We ran r2SCAN on titanium (Pm-3n) and found that its total magnetic moment per atom is 0.90 μ_B/atom.